First-principles data

| crystal | system | functional | remark | result |
|---|---|---|---|---|
| substitutional fluorine impurity (F_O) in low-density (4.75 g cm⁻³) amorphous InGaZnO4 | O site originally coordinated by Ga (1.82 Å) and two In (2.06 and 2.11 Å) | HSE06 | a learned potential made the glass; not checked against measurements; one site in one model | reaction energy of filling the O vacancy (negative if favourable) (from ½F2, charge 0 when empty and +1 when filled, Fermi level at the conduction band minimum) -3.88 eV; reaction energy of filling the O vacancy (negative if favourable) (from ½F2, charge +2 when empty and +1 when filled, Fermi level at the conduction band minimum) -4.43 eV |
| O-site N in amorphous In-Ga mixed oxide ([In]:[Ga] = 1:5) | O site originally coordinated by two Ga at 1.83 and 1.85 Å and one In at 2.13 Å | HSE06 (relaxed in HSE06) | a learned potential made the glass; not checked against measurements, and a related check on crystals missed; one site in one model | reaction energy of filling the O vacancy (negative if favourable) (from ½N2, charge 0 when empty and -1 when filled, Fermi level at the conduction band minimum) -0.60 eV; reaction energy of filling the O vacancy (negative if favourable) (from ½N2, charge +2 when empty and -1 when filled, Fermi level at the conduction band minimum) -2.86 eV |
| N_O in amorphous In-Ga-Zn-O (In:Ga:Zn = 3:2:1) | O site originally coordinated by Ga (1.84 Å) and two In (2.08 and 2.11 Å) | r2SCAN | a learned potential made the glass; not checked against measurements, and a related check on crystals missed; one site in one model | reaction energy of filling the O vacancy (negative if favourable) (from ½N2, charge 0 when empty and -1 when filled, Fermi level at the conduction band minimum) 0.94 eV; reaction energy of filling the O vacancy (negative if favourable) (from ½N2, charge +2 when empty and -1 when filled, Fermi level at the conduction band minimum) 1.87 eV |